Computed values

Compound, Symmetry, System, Method, Remark, Result
Ba2Cu2O3, -, "(100) film, ≈13-Å-thick layer with the outermost Ba substituted by Sr, indices in the ordered crystal's lattice basis", r²SCAN, -, electron affinity (EA) 1.98 eV
rhombohedral Sr3IrO6, "R-3, no. 148", "substitutional nitrogen on the oxygen site (site 1 of 2), 1/24 substitution", HSE, not the ground state, theoretical largest energy gap near the Fermi level 1.649 eV; theoretical E_LUMO − E_HOMO 1.649 eV; total magnetic moment per cell 9 Bohr magnetons; maximum atom-resolved spin moment 1.480 Bohr magnetons
monoclinic AcHO2, "P21/m, no. 11", "(1 0 0) face, 4.3 Å thick film", r2SCAN+D3(BJ)-ATM, -, VBM depth below vacuum 4.74 eV
monoclinic AuAlSe2, "C2/m, no. 12", -, r²SCAN, -, "arithmetic mean of the Voigt and Reuss shear moduli 22.77 GPa; Hill Young's modulus EH 61.58 GPa; VRH Poisson's ratio 0.352; speed of sound (longitudinal, polycrystalline) 3.794 km/s; aggregate shear-wave velocity VS 1.814 km/s; elastic Debye temperature θD 213.9 K"
cubic MgPtCu4, "F-43m, no. 216", "substitutional silver on the magnesium site, 1/4 substitution", r²SCAN, -, cell parameter a 6.792 angstrom; mean dopant–neighbour distance over the 16 closest atoms 2.858 angstrom; relative variation of the volume per atom -0.114 %
trigonal ordered Ga0.125Al0.875P, "P3m1, no. 156", -, HSE, -, theoretical largest energy gap near the Fermi level 2.484 eV; theoretical E_LUMO − E_HOMO 2.484 eV
monoclinic HCrO2, "Cc, no. 9", "neutral oxygen monovacancy (site 2 of 2), 32 atoms per supercell", GGA-PBEsol, doubtful: it relaxed to a cell whose proportions differ from the given one's by over 8%, total magnetic moment per cell 0.000 Bohr magnetons; maximum atom-resolved spin moment 2.611 Bohr magnetons
orthorhombic Y4Pd3Cu, "Pmm2, no. 25", "neutral palladium interstitial, 32-atom cell, chemical potentials of the pure elements", r²SCAN, -, formation enthalpy -0.18 eV
pyrite-type lead(IV) oxide, -, "(0 0 1) face, 10.8 Å thick film", PBEsol+D3(BJ), -, electron affinity (EA) 7.33 eV
A15 V3Ge, -, "substitutional indium on the vanadium site, 1/24 substitution", r²SCAN, -, cell parameter a 4.766 angstrom; mean dopant–neighbour distance over the 14 closest atoms 2.856 angstrom; relative variation of the volume per atom 1.889 %
orthorhombic La5NiTe2, "Pbam, no. 55", "(1 0 0) face, 4.0 Å thick film", HSE, -, electron work function 2.65 eV
orthorhombic YHfNi2Al4, "Amm2, no. 38", -, PET-OMat-S (machine-learned potential), -, ΔEf -0.60 eV/atom